compound; system; theory; remark; result
clean Cu(111) surface; "reaction HfCp2Me2 → HfC11H13* + CH3* (HfCp2Me2 = bis(cyclopentadienyl)dimethylhafnium) at a full inhibitor layer of aniline (bound by aniline → C6H6N* + ½ H2; 5.4 per nm²), A = 1.48 nm², P = 10 Pa"; transition-state theory on r2SCAN+rVV10; "not checked against measurements; a surface atom is drawn up, over an unknown barrier; from a constrained structure, not a true saddle; the top may be a constrained point on the way into the layer; with estimated vibrations"; "log10 of the prefactor of the reaction from the adsorbed state in s⁻¹ (250 °C) 12.0; log10 of the rate constant of the reaction from the adsorbed state in s⁻¹ (250 °C) -33.4"
clean TiN(100); "reaction Mo(cht)(CO)3 → C10H7MoO3* + H* (by C-H scission, on the surface's metal atoms; Mo(cht)(CO)3 = tricarbonyl(cycloheptatriene)molybdenum) at a full inhibitor layer of bis(dimethylamino)dimethylsilane (bound by SiMe2(NMe2)2 → SiC4H12N* + C2H6N*; 1.1 per nm²), less one molecule per cell,, A = 1.78 nm², P = 10 Pa"; transition-state theory on r2SCAN+rVV10; "not checked against measurements; with estimated vibrations"; "log10 of the prefactor of the reaction from the adsorbed state in s⁻¹ (250 °C) 13.1; log10 of the rate constant of the reaction from the adsorbed state in s⁻¹ (250 °C) -0.4"
clean Mo(110) surface; reaction WCl5 → WCl4* + Cl*, A = 1.12 nm², P = 10 Pa; transition-state theory on r2SCAN+rVV10; "this method missed its lab check on sticking probabilities; a lower path may exist; a structure isn't fully relaxed; with estimated vibrations"; "log10 of the prefactor of the reaction from the adsorbed state in s⁻¹ (250 °C) 12.2; log10 of the rate constant of the reaction from the adsorbed state in s⁻¹ (250 °C) 11.5"
clean Pt(111) surface; "reaction MoCl5 → MoCl4* + Cl* at a full inhibitor layer of butanethiol (bound by BuSH → C4H9S* + ½ H2; 5.4 per nm²), A = 1.67 nm², P = 10 Pa"; transition-state theory on r2SCAN+rVV10; "not checked against measurements; an unconfirmed saddle; each molecule is taken to wait as the bound ion; includes a rearrangement of the surface; the adsorbed precursor is ionized, so this holds only at about one per cell; the inhibitors move aside, over an unknown barrier; with estimated vibrations"; "log10 of the prefactor of the reaction from the adsorbed state in s⁻¹ (400 °C) 11.9; log10 of the rate constant of the reaction from the adsorbed state in s⁻¹ (400 °C) -3.3"
clean W(110) surface; "reaction [C4H9S]* + MoO2Br2 → Br* + [C4H9S]MoO2Br at a full inhibitor layer of butanethiol (bound by BuSH → C4H9S* + ½ H2; 6.1 per nm²), A = 1.48 nm², P = 10 Pa"; transition-state theory on r2SCAN+rVV10; "not checked against measurements; from a constrained structure, not a true saddle; the adsorbed precursor is ionized, so this holds only at about one per cell; the top may be a constrained point on the way into the layer; with estimated vibrations"; "log10 of the prefactor of the reaction from the adsorbed state in s⁻¹ (400 °C) 12.2; log10 of the rate constant of the reaction from the adsorbed state in s⁻¹ (400 °C) -9.1"
a-Si3N4 with 4.3 NH2/nm² and 4.3 NH/nm²; reaction Si(NCO)4 → SiC4N4O4* (in which the surface's Si-N bond parts), A = 1.16 nm², P = 10 Pa; transition-state theory on r2SCAN+rVV10; "this method missed its lab check on sticking probabilities; its edge-sharing tetrahedra may be unusually reactive; one patch of a glass that a learned potential made; the adsorbed and transition states count from slightly different forms of the surface; the reference surface relaxed to a lower form; the slab has a lower form; the surface rearranged as it relaxed; with estimated vibrations"; "log10 of the prefactor of the reaction from the adsorbed state in s⁻¹ (250 °C) 11.1; log10 of the rate constant of the reaction from the adsorbed state in s⁻¹ (250 °C) 3.1"
amorphous WO3 with 4.1 OH per nm² (a model of tungsten's native oxide), carrying the product of O-H* + Ru(cymene)(chd) → O-Ru(chd)(cymene·H)*; reaction Ru(chd)(cymene·H)* + H2 → Ru(cymene·H)(H2)* + chd, A = 1.46 nm², P = 10 Pa; transition-state theory on r2SCAN+rVV10; "not checked against measurements; a higher saddle may lie on the way; a lower path may exist; an unconfirmed saddle; from a constrained structure, not a true saddle; one patch of a glass that a learned potential made; with estimated vibrations"; "log10 of the prefactor of the reaction from the adsorbed state in s⁻¹ (250 °C) 11.2; log10 of the rate constant of the reaction from the adsorbed state in s⁻¹ (250 °C) -0.2"
uncovered cubic TaN(100) in a distorted form; reaction HfCp(OMe)3 → Hf(C5H5)(OMe)2* + OMe* (HfCp(OMe)3 = (cyclopentadienyl)trimethoxohafnium), A = 1.54 nm², P = 10 Pa; transition-state theory on r2SCAN+rVV10; "this method missed its lab check on sticking probabilities; a structure isn't fully relaxed; the ideal slab's distortion is peculiar to this cell; with estimated vibrations"; "log10 of the prefactor of the reaction from the adsorbed state in s⁻¹ (250 °C) 12.6; log10 of the rate constant of the reaction from the adsorbed state in s⁻¹ (250 °C) -5.2"
OH-terminated amorphous HfO2 (6.7 OH nm⁻²); "reaction GaCl3 → GaCl2* + Cl* at a full inhibitor layer of aniline (bound by aniline + OH* → C6H6N* + H2O; 4.2 per nm²), less one molecule per cell,, A = 1.19 nm², P = 10 Pa"; transition-state theory on r2SCAN+rVV10; "not checked against measurements; one patch of a glass that a learned potential made; with estimated vibrations"; "log10 of the prefactor of the reaction from the adsorbed state in s⁻¹ (250 °C) 12.8; log10 of the rate constant of the reaction from the adsorbed state in s⁻¹ (250 °C) 8.1"
α-cristobalite SiO2(101) slab terminated with OCH3 at 4.9 groups/nm²; "reaction SiMe3(NMe2) → SiMe3* + NMe2* (opening one of the surface's Si-O bonds; SiMe3(NMe2) = (dimethylamino)trimethylsilane), A = 1.63 nm², P = 10 Pa"; transition-state theory on r2SCAN+rVV10; "this method missed its lab check on sticking probabilities; a higher saddle may lie on the way; a lower, reacted state exists; an unconfirmed saddle; from a constrained structure, not a true saddle; with estimated vibrations"; "log10 of the prefactor of the reaction from the adsorbed state in s⁻¹ (250 °C) 8.4; log10 of the rate constant of the reaction from the adsorbed state in s⁻¹ (250 °C) -20.4"
bare NiSi(010) surface, indexed in Pnma with b as the shortest axis; "reaction Hf(NEtMe)4 → Hf(NEtMe)3* + NEtMe* (with further changes of bonds; Hf(NEtMe)4 = tetrakis(ethylmethylamido)hafnium), A = 2.26 nm², P = 10 Pa"; transition-state theory on r2SCAN+rVV10; "this method missed its lab check on sticking probabilities; other bonds change too; the saddle may be that of another motion; the slab has a lower form; with estimated vibrations"; "log10 of the prefactor of the reaction from the adsorbed state in s⁻¹ (250 °C) 13.2; log10 of the rate constant of the reaction from the adsorbed state in s⁻¹ (250 °C) 2.1"
Si(100)-(2×1), with one H on each dimer atom, carrying the product of Ru(chd)(CO)3 → Ru(chd)(CO)2* + CO; reaction RuH(chd)(CO)2* + H2 → RuH2(CO)2(chd·H)*, A = 1.18 nm², P = 10 Pa; transition-state theory on r2SCAN+rVV10; "not checked against measurements; a higher saddle may lie on the way; a lower path may exist; other bonds change too"; log10 of the prefactor of the reaction from the adsorbed state in s⁻¹ (250 °C) 9.8
clean Co(0001) surface; "reaction [C4H7O]* + MoCl5 → Cl* + [C4H7O]MoCl4* at a full inhibitor layer of butanal (bound by butanal → C4H7O* + ½ H2; 6.1 per nm²), A = 1.47 nm², P = 10 Pa"; transition-state theory on r2SCAN+rVV10; "not checked against measurements; a structure isn't fully relaxed; an upper limit; from a constrained structure, not a true saddle; the adsorbed precursor is ionized, so this holds only at about one per cell; the top may be a constrained point on the way into the layer; the true top may be higher; with estimated vibrations"; "log10 of the prefactor of the reaction from the adsorbed state in s⁻¹ (400 °C) 12.1; log10 of the rate constant of the reaction from the adsorbed state in s⁻¹ (400 °C) -12.7"
wurtzite CoO(0001) with 5.7 bridging OH per nm² (a model of cobalt's native oxide), carrying the product of MoOF4 → MoOF3* + F*; reaction MoOF3* + H2 → MoHF3(OH)*, A = 1.40 nm², P = 10 Pa; transition-state theory on r2SCAN+rVV10; "not checked against measurements; the precursor's own reaction is doubtful; with estimated vibrations"; "log10 of the prefactor of the reaction from the adsorbed state in s⁻¹ (250 °C) 11.3; log10 of the rate constant of the reaction from the adsorbed state in s⁻¹ (250 °C) -3.0"
Ge(100)-(2×1), with one H on each dimer atom; reaction Ru(tmm)(CO)3 → Ru(tmm)(CO)2* + CO (Ru(tmm)(CO)3 = tricarbonyl(trimethylenemethane)ruthenium), 1.28 nm² cell, gas at 10 Pa; transition-state theory on r2SCAN+rVV10; "this method missed its lab check on sticking probabilities; with estimated vibrations"; "log10 of the prefactor of the reaction from the adsorbed state in s⁻¹ (250 °C) 13.8; log10 of the rate constant of the reaction from the adsorbed state in s⁻¹ (250 °C) -1.8"
amorphous MoO3 with 4.1 OH/nm² (model of the native oxide on Mo); "reaction [C2H5O]* + Ru(EtCp)2 → EtCp* + [C2H5O]Ru(EtCp) (Ru(EtCp)2 = bis(ethylcyclopentadienyl)ruthenium) at a full inhibitor layer of ethanol (bound by EtOH + OH* → C2H5O* + H2O; 3.4 per nm²), A = 1.46 nm², P = 10 Pa"; transition-state theory on r2SCAN+rVV10; "not checked against measurements; from a constrained structure, not a true saddle; its electronic state is in doubt; one patch of a glass that a learned potential made; the products lie above the transition state; with estimated vibrations"; log10 of the prefactor of the reaction from the adsorbed state in s⁻¹ (250 °C) 13.2
bare Ru(0001); "reaction Ru-[C4H10Si]* + HfCl4 → Ru-HfCl3* + [C4H10Si]Cl at a full inhibitor layer of butylsilane (bound by SiH3(nBu) → SiC4H10* + H2; 6.3 per nm²), 1.57 nm² cell, gas at 10 Pa"; transition-state theory on r2SCAN+rVV10; "not checked against measurements; from a constrained structure, not a true saddle; the reference layer relaxed to a lower form; with estimated vibrations"; "log10 of the prefactor of the reaction from the adsorbed state in s⁻¹ (250 °C) 12.0; log10 of the rate constant of the reaction from the adsorbed state in s⁻¹ (250 °C) -36.6"
uncovered WC(0001) terminated by W; "reaction Ru(tmm)(CO)3 → Ru(tmm)(CO)2* + CO* (Ru(tmm)(CO)3 = tricarbonyl(trimethylenemethane)ruthenium) at a full inhibitor layer of aniline (bound by aniline → C6H6N* + ½ H2; 3.4 per nm²), less one molecule per cell,, A = 0.88 nm², P = 10 Pa"; transition-state theory on r2SCAN+rVV10; "not checked against measurements; a higher saddle may lie on the way; a spectator ligand has slipped on or left its metal; the layer has a lower form; with estimated vibrations"; "log10 of the prefactor of the reaction from the adsorbed state in s⁻¹ (250 °C) 13.1; log10 of the rate constant of the reaction from the adsorbed state in s⁻¹ (250 °C) 7.8"
hydroxylated hexagonal La2O3(0001) (10.0 OH/nm²); reaction O-H* + HfCl4 → O-HfCl3* + HCl, A = 1.20 nm², P = 10 Pa; transition-state theory on r2SCAN+rVV10; "this method missed its lab check on sticking probabilities; a higher saddle may lie on the way; includes a rearrangement of the surface; other bonds change too; the saddle may be that of another motion; the slab has a lower form; the surface has many forms, and lower ones may exist"; "log10 of the prefactor of the reaction from the adsorbed state in s⁻¹ (250 °C) 14.7; log10 of the rate constant of the reaction from the adsorbed state in s⁻¹ (250 °C) 1.2"
amorphous TiO2 with 4.1 OH nm⁻² after the reaction O-H* + MoOCl4 → O-MoOCl3* + HCl; reaction MoOCl3* + H2 → MoHCl3(OH)*, A = 1.46 nm², P = 10 Pa; transition-state theory on r2SCAN+rVV10; "not checked against measurements; one patch of a glass that a learned potential made; with estimated vibrations"; "log10 of the prefactor of the reaction from the adsorbed state in s⁻¹ (250 °C) 11.4; log10 of the rate constant of the reaction from the adsorbed state in s⁻¹ (250 °C) -4.9"
clean NiAl(110); reaction Hf(OtBu)4 → Hf(OtBu)3* + OtBu* (Hf(OtBu)4 = tetrakis(tert-butoxo)hafnium), A = 0.92 nm², P = 10 Pa; transition-state theory on r2SCAN+rVV10; "this method missed its lab check on sticking probabilities; crowded by its periodic images; the saddle may be that of another motion; with estimated vibrations"; "log10 of the prefactor of the reaction from the adsorbed state in s⁻¹ (250 °C) 12.5; log10 of the rate constant of the reaction from the adsorbed state in s⁻¹ (250 °C) 1.5"
4H-SiC(0001) surface with one OH group bonded to each topmost Si; reaction O-H* + Mo(PhEt)2 → O-Mo(PhEt)(PhEt·H)* (Mo(PhEt)2 = bis(ethylbenzene)molybdenum), A = 0.98 nm², P = 10 Pa; transition-state theory on r2SCAN+rVV10; "this method missed its lab check on sticking probabilities; a lower path may exist; an electron probably moves on adsorption; crowded by its periodic images; on the hexagonally stacked one of this polytype's two terraces; with estimated vibrations"; "log10 of the prefactor of the reaction from the adsorbed state in s⁻¹ (250 °C) 13.4; log10 of the rate constant of the reaction from the adsorbed state in s⁻¹ (250 °C) -10.1"
clean TiC(100); "reaction [C4H9S]* + Ru(tmm)(CO)3 → [C4H9S]Ru(tmm)(CO)2* + CO (Ru(tmm)(CO)3 = tricarbonyl(trimethylenemethane)ruthenium) at a full inhibitor layer of butanethiol (bound by BuSH → C4H9S* + H*; 2.5 per nm²), A = 1.21 nm², P = 10 Pa"; transition-state theory on r2SCAN+rVV10; "not checked against measurements; a spectator ligand has slipped on or left its metal; from a constrained structure, not a true saddle; with estimated vibrations"; "log10 of the prefactor of the reaction from the adsorbed state in s⁻¹ (250 °C) 10.7; log10 of the rate constant of the reaction from the adsorbed state in s⁻¹ (250 °C) -6.5"
hydroxylated rutile SnO2(110), with 4.7 terminal OH and 4.7 bridging OH per nm²; "reaction O-[C3H9Si]* + Ru(EtCp)2 → O-Ru(EtCp)* + [C3H9Si]EtCp (Ru(EtCp)2 = bis(ethylcyclopentadienyl)ruthenium) at a full inhibitor layer of (dimethylamino)trimethylsilane (bound by SiMe3(NMe2) + H* → SiC3H9* + C2H7N; 2.3 per nm²), less one molecule per cell,, 1.29 nm² cell, gas at 10 Pa"; transition-state theory on r2SCAN+rVV10; "not checked against measurements; a higher saddle may lie on the way; from a constrained structure, not a true saddle; may be too low, as electrons probably enter the slab's coarsely sampled conduction band; sensitive to the slab's thickness; the true top may be higher; with estimated vibrations"; log10 of the prefactor of the reaction from the adsorbed state in s⁻¹ (250 °C) 14.4